Within ωB97X-D3(BJ), the gas-phase addition WOF4 + Si2H6 → W(SiH3O)(SiH3)F4 is found to have a charge on the tungsten centre in the product by Hirshfeld partitioning of 0.81 e and a q(Si) at the reaction center of the product molecule (Hirshfeld) of 0.43 e. Within r2SCAN+rVV10, a single Sn adatom on bare MgO(100) (remark: this method missed its lab check on metal adatoms) is found to have an Eb of the adatom relative to the free atom (negative = bound) of -1.517 eV. Within DFT (r2SCAN), an O atom (bonded to 3 In and 1 Zn; 3.26 Å from the defect) at an O vacancy (charge +2; the missing O was bonded to 4 In; nearest metals In at 2.3 Å, In at 2.7 Å, In at 2.7 Å, In at 2.9 Å and In at 3.5 Å) in amorphous In-Zn-O with In:Zn = 5:1 (remark: such values missed their lab check; a learned potential made the glass; includes a lasting rearrangement of the glass) is found to have a ¹⁷O QCC (C_Q) of -2.91 MHz and an asymmetry ηQ of the quadrupole coupling tensor of 0.73. gaseous Pd(OH)(dmap) (name: (1-dimethylamino-2-propoxo)(hydroxo)palladium) was studied in binary-encounter-Bethe (BEB) theory on G0W0 levels//ωB97X-D3(BJ) (remark: not checked against measurements), where its peak total electron-impact ionisation cross-section equals 27.7 Å² and its electron kinetic energy at the ionisation cross-section peak (E_peak) equals 80 eV. Pca2₁ Hf0.75Zr0.25O2 with 6.25% Ti on the cation sites (unstressed, a single quasi-random Hf23Zr7Ti2O64 supercell, uniform P reversal in which polar and spacer layers trade places) was studied in r2SCAN+rVV10 (remark: another path to the same state is lower), where its transition-state cell volume normalized per cation site equals 35.06 Å^3 and its computed bandgap energy (at the transition state) equals 3.84 eV. Within RPBE//rev-vdW-DF2, the SiHCl3* → SiCl3* + H* step on Ni-terminated δ-Ni2Si (100) (indexed with b < a < c) bearing a precoverage of 22.9 Ni per square nanometre (1.05 nm² surface supercell) (remark: an adsorbed state may be short-lived; it may split as it lands; the saddle is mainly another motion than the bond's breaking) is found to have an ETS − EIS, with the adsorbed reactant as initial state of 0.07 eV. Within DFT (r2SCAN), Zn replacing Ga at a screw-type threading dislocation with a c-type Burgers vector in hexagonal gallium mononitride (space group P63mc, hexagonal) ([0001] Burgers vector, [0001] line, energetically preferred core among those found, defect–defect distance along the line 10.4 Å) (remark: this method missed its lab check in Si) is found to have a binding energy to the dislocation (positive = attractive) for a mid-gap Fermi level, charge state +1 at the core and -1 in the bulk of 1.06 eV, a binding energy to the dislocation in charge state +1 (positive = attractive) of 3.27 eV, a binding energy to the dislocation in charge state 0 (positive = attractive) of 1.87 eV and a binding energy to the dislocation in charge state -1 (positive = attractive) of 0.70 eV. A Sn atom (in C2H7OSn; bonded to O and 2 C, and to O of the surface) of the adsorbed product of the step O-SnMe3* + H2O → O-SnMe2(OH)* + CH4 (earlier: SnMe4 binds at O-H and loses Me as CH4) on amorphous InGaZnO4 with 6.9 OH groups/nm² (at a coverage of 0.86/nm²) was studied in r2SCAN+rVV10 (remark: one small patch, and a learned potential made the glass; the surface is metastable, as it has a lower form; the product may have lower forms), where its d(Sn–O) equals 1.98 Å, its shortest Sn–C bond equals 2.12 Å, its longest Sn–C bond length equals 2.13 Å, its bond length between adsorbate Sn and surface O equals 2.03 Å and its z − z(top heavy atom of the adsorbate-free surface) equals 0.5 Å. He bound to a monovacancy in cubic platinum (space group Fm-3m, cubic) (1 bar He, equilibrium vacancies, compound phases excluded) was studied in PBEsol on rescaled r2SCAN geometries (remark: not checked against measurements; run without spin, though r2SCAN would give the crystal moments), where its common logarithm of the equilibrium He-to-host atom ratio in solid solution at 100 °C equals -34.4, its common logarithm of the equilibrium He-to-host atom ratio in solid solution at 400 °C equals -21.8 and its common logarithm of the equilibrium He-to-host atom ratio in solid solution at 800 °C equals -15.9. O-site N near the a-Al2O3/a-InGa3Zn2O8 interface (mixed Ga/In/Zn coordination (1/2/1), 6.3 Å inside a-InGa3Zn2O8 from interface 1) was studied in DFT (r2SCAN) (remark: one site in one model; a metastable level in HSE06; the glass itself may hold the carrier; includes a wider rearrangement of the stack; not converged with the cell's size; its depth differs with its charge; the same calculation in HSE06 missed its lab check), where its ε(+2/+1) − E_VBM, a-InGa3Zn2O8 equals 1.21 eV. Si_2O≡Si dangling bond near the Si(001)/HfO2 interface (0.6 Å into the Si from interface 2, the lower (001) face of Si against HfO2, total charge 0, reaction: Si• + H2O → Si-OH + H) was studied in RPBE (remark: one path at one site in one model; the released atom ends up bonded, not free; more than one step, with one saddle converged; not checked against measurements), where its reverse reaction barrier equals 1.13 eV. Within RPBE//rev-vdW-DF2, the reaction Si2Cl6* → 2 SiCl3* on Si-terminated IrSi(011) (axes b < a < c) precovered with 19.1 Ir per nm² (1.57 nm² surface supercell) (remark: the surface itself rearranges; DFT didn't follow the whole path; the saddle is mainly another motion than the bond's breaking; the reactant is unbound in this method, so this means little) is found to have an ETS − EIS, with the adsorbed reactant as initial state of 0.96 eV.